DFT results

* wurtzite aluminum nitride (P6$_{3}$mc, #186), Ir-for-Al substitution, charge +1, spin 1/2, about C1 symmetry, nucleus: Al with 4 N at 1.88 to 1.89 Å, 3.23 Å from the atom with the most spin: DD-PBE0 on HSE06 geometries e²qQ/h of ²⁷Al 2.80 MHz, spin-up minus spin-down electron count in the atom's Voronoi cell 0.013 electrons